First-principles data

crystal & space group & case & functional & remark & carbon-13 contact hyperfine coupling [MHz] & ¹³C anisotropic hyperfine parameter b (A∥ = a + 2b) [MHz] & spin density integrated over the atom's Voronoi cell [electrons] \\
\hline
4H-SiC & P63mc & Al on Si's site next to B on C's site, 4H polytype, charge +1, spin 1/2, on the hexagonal site of Si and the quasi-cubic site of C, about Cs symmetry, nucleus: C with 4 Si at 1.89 to 1.91 Å, 2.85 Å from the atom with the most spin, mean of 2 alike & DD-PBE0 on HSE06 geometries & this charge is never the stable one; probably depends on the cell's size & 4.93 & 3.82 & 0.034 \\
diamond (C) & - & substitutional W impurity, charge +1, spin 1/2, about D2d symmetry, nucleus: C with 4 C at 1.52 to 1.54 Å, 5.06 Å from the atom with the most spin, mean of 8 alike & PBEsol on HSE06 geometries & - & 1.75 & 0.18 & 0.001 \\